We ran DFT (LDA) on the (111) face of bcc Fe (Im3̄m) (film thickness 8.9 Å) and found that its density of states N(E) averaged over approximately E_F ± 0.2 eV is 1.384 states/eV per atom, its spin polarization near E_F is 16.26 % and its largest on-site spin moment is 2.572 μB. We ran DFT-PBE on the (110) face of Lu-Au-Sn compound LuAuSn (F4̄3m) (film thickness 7.1 Å) and found that its density of states N(E) averaged over approximately E_F ± 0.2 eV is 0.954 states/eV per atom. We ran rev-vdW-DF2 on a 2D form of B₂CTe (R3m) (number of layers: 1) and found that its density of states N(E) averaged over approximately E_F ± 0.2 eV is 0.398 states/eV per atom. We ran DFT-PBEsol on the (110) surface of WSnTe4 (Imma) (11.1 Å film) (remark: doubtful: the cells may differ in a second way, such as a distortion that only some of them made, so their differences needn't come from the stated change) and found that its density of states N(E) averaged over approximately E_F ± 0.2 eV is 0.340 states/eV per atom.